| Compound | System | Method | Remark | P_ion (formal charges) [μC/cm²] |
|---|---|---|---|---|
| Nd-doped anatase TiO₂ with 2 Nd substituting for Ti and 1 oxygen vacancy per 16 formula units | stress-free P1 structure, lowest-energy arrangement identified, parent anatase axes, a ≤ b | PBEsol | not checked against measurements; the anatase cell is partly reconstructed; an anion lies between two sites, so this means little; functionals give different space groups; the cell is polar, so this may be a frozen ferroelectric's response; includes local shifts around the defects | 15.3 |
| Y-doped anatase TiO₂ with 2 Y substituting for Ti and 1 oxygen vacancy per 24 formula units | lowest-energy configuration found, zero stress, space group Pm, axes of the ideal anatase cell with a ≤ b | PBEsol | not checked against measurements; the cell is polar, so this may be a frozen ferroelectric's response; includes local shifts around the defects | 2.0 |
| (110)-oriented SrTiO₃/SrZrO₃ perovskite superlattice | (m, n) = (1, 3) cation planes, stress σ = 0, SG P21, a_pc ≤ b_pc | r²SCAN+rVV10 | not checked against measurements; the cell is polar, so this may be a frozen ferroelectric's response; omits the quantum motion that keeps real SrTiO3 non-polar | 7.6 |